Simulation summary

Q: What does r2SCAN give for Y3Co5B2 (space group P4/mbm, no. 127)?
A: The total energy of the lowest non-AM ordering minus that of the lowest AM ordering is 0.5 meV per magnetic atom.

Q: What does r2SCAN give for Cr4RuRh (space group F-43m)?
A: The total energy of the lowest non-AM ordering minus that of the lowest AM ordering is 0.2 meV per magnetic atom.

Q: What does r2SCAN give for Hf2WFe5B2 (space group P4/mbm)?
A: The total energy of the lowest non-AM ordering minus that of the lowest AM ordering is 0.6 meV per magnetic atom.

Task: estimate the r2SCAN result for ScTi3Co2 (space group Pmc21).
Answer: total energy of the lowest non-AM ordering minus that of the lowest AM ordering 1.2 meV per magnetic atom

Task: estimate the r2SCAN result for NbCoB2 (space group Pnma, no. 62).
Answer: total energy of the lowest non-AM ordering minus that of the lowest AM ordering 1.0 meV per magnetic atom

Task: estimate the r2SCAN result for Co2PdGe2 (space group P4/mbm, no. 127).
Answer: total energy of the lowest non-AM ordering minus that of the lowest AM ordering 2.4 meV per magnetic atom

Q: What does r2SCAN give for Nb2Co2Zn (space group P4/mbm, no. 127)?
A: The total energy of the lowest non-AM ordering minus that of the lowest AM ordering is 5.9 meV per magnetic atom.

Task: estimate the r2SCAN result for Y3Co2Al5 (space group P4/mbm, no. 127).
Answer: total energy of the lowest non-AM ordering minus that of the lowest AM ordering 8.2 meV per magnetic atom

Task: estimate the r2SCAN result for NbV4In (space group F-43m, no. 216).
Answer: total energy of the lowest non-AM ordering minus that of the lowest AM ordering 0.1 meV per magnetic atom